Computed values

* Ga2NiSe4 (space group #121): hybrid DFT (HSE06) (remark: doubtful) calculated energy gap 1.61 eV
* ordered GeS0.5Se1.5 (space group #8): rVV10 average distance from Se to its 2 nearest neighbors 2.421 Å
* Hf3InN (space group Pm-3m): DFT (PBEsol) lowest zone-centre optic mode frequency (negative when imaginary) 97.52 cm-1
* arsenopyrite-type RuSbS: DFT (r2SCAN) (remark: without LO-TO splitting) top zone-centre optical mode 409 cm-1
* Rb2BeCdAs2 (space group P-4m2): MN15-L electron band mass 0.12 m0
* In2LaSbTe6 (space group #6): DFT (r2SCAN) electron band mass 0.29 m0
* zinc-blende BP (space group F-43m), -1% uniaxial strain along [110]: DFT (PBEsol) calculated energy gap 0.99 eV [experiment: unstrained BP (zincblende, F-43m): band gap 2.1 eV (300 K)]
* Au3C (space group #166): DFT (PBEsol) V/N 18.8 A^3/atom
* Cd2HgZnSe4 (space group Cm), +1.6% biaxial strain in the (001) plane, other dimensions held: Stillinger-Weber (force field) lowest zone-centre optic mode frequency (negative when imaginary) 61.77 cm-1
* BeSrPH (space group #156): MACE-MPA-0 (machine-learned potential) ΔE_f -0.75 eV atom⁻¹
* Mo4HfSc (space group #216), pressure: 10 GPa: HISS V/N 17.0 A^3/atom
* Ga2AgCuPt4 (space group #65): rev-vdW-DF2 (remark: doubtful: the cell and its end members may not have kept one structure) enthalpy of mixing ΔH_mix from the I4/mmm end members Pt2CuGa and Pt2AgGa 9.673 meV/atom